{"formula": "S3SeZr2", "sg": "P3m1, #156", "case": "antimony atom occupying a sulfur lattice site (Sb_S) (site 1 of 3), 1 in 12", "xc": "PBE+D3(BJ)", "remark": "doubtful", "cell spin magnetic moment [Bohr magnetons]": 0.436, "highest spin magnetic moment among all atomic sites [Bohr magnetons]": 0.084}
{"formula": "rutile-type silicon dioxide", "case": "neutral missing oxygen atom (V_O), 24-atom cell, O-rich", "xc": "GGA-PBEsol", "formation energy E_f [eV]": 6.55}
{"formula": "cadmium ferrite (CdFe2O4)", "sg": "I4_1/amd, #141", "case": "chromium atom occupying an iron lattice site (Cr_Fe), 1 in 8", "xc": "GGA-PBEsol", "remark": "doubtful: the moment doesn't fit the electron count, so bands are partly filled on this k-mesh", "cell spin magnetic moment [Bohr magnetons]": 2.132, "highest spin magnetic moment among all atomic sites [Bohr magnetons]": 3.725}
{"formula": "hafnium molybdenum silicide HfMoSi", "sg": "Pnma, #62", "case": "(010) surface, 6.9 Å film", "xc": "GGA-PBE", "remark": "doubtful: it includes the strain energy of another functional's geometry", "E_surf [J/m²]": 2.58}
{"formula": "α-titanium nitride iodide", "sg": "Pmmn", "case": "neutral antisite I on the Ti sublattice, 24 atoms/cell", "xc": "PBE+D3(BJ)", "theoretical width of the largest electronic gap close to E_F [eV]": 0.287, "theoretical E_LUMO − E_HOMO [eV]": 0.000}
{"formula": "WIr3O8", "sg": "Cmmm", "case": "neutral H interstitial, 24-atom cell, from the pure elements", "xc": "r2SCAN+rVV10", "remark": "doubtful: it includes the strain energy of another functional's geometry", "formation energy E_f [eV]": -0.08}
{"formula": "fluorite-type CoSi2", "sg": "Fm-3m", "case": "Pd substituting for Co, 1 in 8", "xc": "GGA-PBEsol", "remark": "doubtful: it includes the strain energy of another functional's geometry", "substitution energy [eV]": 0.70}
{"formula": "strontium calcium oxide SrCaO2", "sg": "P-6m2, #187", "case": "(11-20) surface, 5.1 Å film", "xc": "PBE+D3(BJ)", "electron affinity [eV]": 1.63}
{"formula": "hcp Hf", "sg": "P63/mmc", "case": "(10-10) surface, 16.6 Å film", "xc": "PW91", "work function Φ [eV]": 3.93, "measured": "Hf (P63/mmc): work function 3.9 eV (commercially pure, 0.2-3% Zr)"}
{"formula": "Cu-Al compound CuAl7", "sg": "P2/m, #10", "case": "neutral missing copper atom (V_Cu), 32-atom cell", "xc": "r²SCAN", "density of states within about 0.4 eV of the Fermi energy [states/eV per atom]": 0.362}
{"formula": "indium gallium arsenide InGaAs2", "sg": "Pmn2_1, #31", "case": "(100) surface, 8.3 Å film", "xc": "GGA-PBEsol", "theoretical band gap [eV]": 1.26, "measured": "Ga0.5In0.5As (alloy, F-43m): band gap 0.72 eV (polycrystal, 300 K, direct, n = 5e16 to 2.5e18 cm-3, photoconductivity)"}
{"formula": "AsGaInSb(11-20) surface", "sg": "P3m1, #156", "case": "8.6 Å film", "xc": "GGA-PBEsol", "electron affinity [eV]": 3.90}
{"formula": "silver perrhenate (AgReO4)", "sg": "I4_1/a, #88", "case": "(001) surface, 11.6 Å film", "xc": "HSEsol", "theoretical lowest direct bandgap [eV]": 3.906}
{"formula": "Bi2Sb4Se6Te3", "sg": "C2/m", "case": "sheet, 2 layers", "xc": "PBE+D3(BJ)", "ionization potential [eV]": 5.20}
{"formula": "indium aluminum nitride In3Al5N8", "sg": "Pm, #6", "case": "neutral missing nitrogen atom (V_N) (site 6 of 8), 32-atom cell", "xc": "HSE", "remark": "doubtful: the moment doesn't fit the electron count, so bands are partly filled on this k-mesh", "theoretical width of the largest electronic gap close to E_F [eV]": 2.216, "theoretical E_LUMO − E_HOMO [eV]": 0.000, "cell spin magnetic moment [Bohr magnetons]": 0.750, "highest spin magnetic moment among all atomic sites [Bohr magnetons]": 0.023}
{"formula": "Mg-In compound MgIn5", "case": "(10-10)-cut slab, about 10 Å thick ({11-20} on the underlying hexagonal axes), with Cd for the outermost In", "xc": "GGA-PBE", "work function Φ [eV]": 3.85}
{"formula": "gallium aluminum antimonide GaAl2Sb3", "sg": "Imm2, #44", "xc": "r²SCAN", "V/N [Å3/atom]": 29.3}
{"formula": "Mo3SeS5", "case": "sheet", "xc": "GGA-PBEsol", "theoretical band gap [eV]": 1.64}
{"formula": "Co-Ni-Cu compound CoNiCu2", "sg": "Pmmm, #47", "case": "(110) surface, 6.1 Å film", "xc": "GGA-PBEsol", "average nearest-neighbor distance [Å]": 2.401, "z_max − z_min of the slab's atomic positions [Å]": 4.117, "separation of the closest pair of atoms [Å]": 2.331}
{"formula": "MoSTe", "sg": "Cm", "case": "sheet, 1 layer", "xc": "PBE+D3(BJ)", "remark": "doubtful", "electron affinity [eV]": 3.54}
{"formula": "full-Heusler Co2FeGe(110) surface", "case": "8.1 Å film", "xc": "GGA-PBEsol", "density of states within about 0.2 eV of the Fermi energy [states/eV per atom]": 0.571, "spin polarisation near the Fermi level [%]": -23.10, "highest spin magnetic moment among all atomic sites [Bohr magnetons]": 2.946}
{"formula": "HfGeSi4N8", "sg": "P1", "xc": "PET-OMat-S (machine-learned potential)", "compression modulus [GPa]": 176}
{"formula": "Hf2ZrTiN4", "sg": "C2/m", "xc": "GGA-PBEsol", "Debye temperature Θ_D from the average sound velocity [K]": 595.2}
{"formula": "gallium(III) nitride (GaN)", "sg": "R-3m, #166", "case": "(11-20) surface, 4.7 Å film", "xc": "PET-OMat-S (machine-learned potential)", "E_surf [J/m²]": 1.25}